Simulation summary

Compound & Symmetry & System & Functional & Remark & Result & measured \\
\hline
ordered Sn$_{0.25}$Si$_{0.75}$C & No. 215 & - & PBE+rVV10L & doubtful: it includes the strain energy of another functional's geometry & enthalpy of mixing ΔH$_{mix}$ from the F$\bar{4}$3m end members SiC and SnC 94.12 meV per atom & - \\
In2AlAs3 & I-4m2 & (100) surface, 4.2 Å film & SevenNet-l3i5 (machine-learned potential) & - & surface formation energy 0.43 J m-2 & - \\
GaAlP2 & R3m & (11-20) surface, 3.9 Å film & PET-OMat-S+D3(BJ) (machine-learned potential) & - & surface formation energy 0.91 J m-2 & - \\
HfTiGe$_{2}$Si$_{2}$ & No. 5 & - & r2SCAN & - & atomic volume 15.9 Å3/atom & - \\
Mo2SSe3 & P3m1 & neutral Se-on-S antisite, 24-atom cell & HSE06@PBE & - & calculated largest gap near E$_{F}$ 1.141 eV; calculated ε(lowest unoccupied) − ε(highest occupied) 1.141 eV & - \\
Nb$_{3}$Au$_{2}$ & No. 139 & - & LDA & doubtful: it includes the strain energy of another functional's geometry & heat of formation -0.20 eV/atom & - \\
L12 TiNi$_{3}$ & - & (111) face, 4.1 Å film & LDA & doubtful: it includes the strain energy of another functional's geometry & surface formation energy 2.57 J m-2 & - \\
ordered Ge$_{0.5}$Si$_{0.5}$O$_{2}$ & No. 14 & Ge-site Cr (Cr$_\text{Ge}$), 1 in 8 & PBE & - & calculated largest gap near E$_{F}$ 1.023 eV; calculated ε(lowest unoccupied) − ε(highest occupied) 0.186 eV & - \\
FePtNi$_{2}$ & No. 187 & (11$\bar{2}$0) face, 5.3 Å film & PBE & - & DOS near E$_{F}$ (about ±0.2 eV) 1.148 states/eV per atom; spin polarization ratio near the Fermi energy -72.88 %; maximum local spin moment 2.993 Bohr magnetons & - \\
rutile HfO$_{2}$ & - & (001) face, 8.1 Å film & HSE06@PBE & - & calculated energy gap 4.77 eV & bulk HfO2 (phase not stated): band gap = 5.6 eV \\
ordered Mo$_{0.5}$W$_{0.5}$Te$_{2}$ & No. 187 & neutral W-on-Te antisite (W$_\text{Te}$) (next to 3 W), 24-atom cell & rev-vdW-DF2 & - & avg. 1NN radial relaxation around the defect (+ outward, − inward) -0.292 angstrom; greatest distance moved by any host atom 0.303 angstrom & - \\
LaIrSi$_{3}$ & No. 107 & (100) face, 6.4 Å film & PBE & - & DOS near E$_{F}$ (about ±0.2 eV) 0.367 states/eV per atom & - \\
GeSi5C5Sn & P3m1 & B substituting for C (site 2 of 5), 5% B & PBE & - & DOS near E$_{F}$ (about ±0.4 eV) 0.126 states/eV per atom & - \\
YSc$_{2}$N$_{3}$ & No. 71 & (010) face, 7.0 Å film & PBE & - & VBM depth below vacuum 3.33 eV & - \\
SiAl$_{7}$ & No. 123 & neutral Al vacancy defect (Vac$_\text{Al}$) (site 1 of 3), 32-atom cell, Si-rich & PET-MAD-S 1.6 (machine-learned potential) & - & E$_{form}$ 0.74 eV & - \\
B2 NiAl & Pm-3m & (110) surface, 12.2 Å film & LDA & doubtful: it includes the strain energy of another functional's geometry & surface formation energy 1.91 J m-2 & - \\